formula	space group	system	theory	remark	result	observed
YP (yttrium monophosphide)	Fm-3m	-	AM05	-	ν<sub>H</sub> 0.219; v<sub>L</sub> (polycrystal) 6.196 km s⁻¹; transverse sound velocity v<sub>t</sub> of the polycrystalline aggregate 3.716 km s⁻¹; elastic Debye temperature θ<sub>D</sub> 436.6 K	-
AlScYN<sub>3</sub>	I4mm	-	DFT-LDA	-	average volume per atom 11.4 Å^3/atom	-
CdCl2-type nickel diiodide	R-3m	-	DFT-LDA	not the ground state	net spin moment 0.62 Bohr magnetons per atom	-
Ga<sub>3</sub>InSe<sub>4</sub>	P3m1	in the InGa<sub>3</sub>S<sub>4</sub> lattice	PBE+D3(BJ)	-	minimum optical phonon frequency ω<sub>min</sub> at the Γ point (imaginary modes negative) 28.64 cm⁻¹	-
SnSiO<sub>4</sub>	P-3m1	-	BLYP	-	direction-averaged hole mass m<sub>h</sub> (harmonic mean) 2.173 m₀	-
Ga<sub>2</sub>NP	P-3m1	at 1.5 GPa	GGA-PBEsol	-	calculated energy band gap 0.00 eV	-
TiHfMgSrO<sub>6</sub>	Pmmm	-	MACE-MPA-0 (machine-learned potential)	-	minimum optical phonon frequency ω<sub>min</sub> at the Γ point (imaginary modes negative) -239.1 cm⁻¹	-
MgB<sub>2</sub>ZrO<sub>6</sub>	R-3	(0001) biaxial strain, ε<sub>∥</sub> = -2.25%, ε<sub>⊥</sub> = 0	GLLB-SC	-	direction-averaged hole mass m<sub>h</sub> (harmonic mean) 2.539 m₀	-
TlCl (thallous chloride)	Fm-3m	-	DFT-LDA	-	calculated minimum direct band gap 1.762 eV	TlCl (Pm-3m): smallest direct gap 3.42 eV
Ni<sub>3</sub>PtRu<sub>3</sub>Ge<sub>4</sub>	P3m1	-	MACE-MPA-0 (machine-learned potential)	-	C44 38.10 GPa; ν<sub>H</sub> 0.396; v<sub>L</sub> (polycrystal) 4.971 km s⁻¹; transverse sound velocity v<sub>t</sub> of the polycrystalline aggregate 2.061 km s⁻¹; elastic Debye temperature θ<sub>D</sub> 286.6 K	-
Co<sub>2</sub>RuSi<sub>6</sub>	I4/mmm	-	DFT-LDA	-	N(E) within ~0.2 eV of E<sub>F</sub> 0.404 states/eV per atom	-
fct iron platinum	-	+0.8% equibiaxial strain in (001)	GGA-PBE	without LO-TO splitting	highest optical phonon frequency at Γ 224 cm⁻¹	-